Calculated properties

According to r²SCAN on r²SCAN+rVV10 geometries, one Xe atom in SiO2 (amorphous) (at one cell's bottleneck, in a ring of 8 Si and 8 O atoms, centred 2.06 Å from the nearest atom of the undisturbed glass, closest contact Xe to O 2.79 Å) (remark: not checked against measurements; a learned potential made the glass) has a gas permeation barrier, taken as the maximum insertion energy along the easiest path through the glass with respect to the free gas of 2.82 eV and a migration energy E_m (deepest site to the peak of the lowest-barrier path across the glass) of 2.76 eV.